Task: estimate the RPBE result for Ge impurity at the (21-31) twin boundary of hcp Ru (A = 0.93 nm² per solute) (remark: only its sign in r2SCAN was checked against measurements).
Answer: effect of solute on work of separation, per solute atom, Rice-Wang (positive = cohesion-enhancing, negative = embrittling), without solute rearrangement to other surface sites -1.23 eV

Task: estimate the RPBE result for a Cu_Al substitutional defect at the Σ7 (321)[-111] symmetric tilt GB in NiAl (CsCl type) (A = 0.92 nm² per solute) (remark: not checked against measurements).
Answer: Rice-Wang change in work of separation per solute atom, solute at its most stable site on either fracture surface (negative if embrittling) 0.22 eV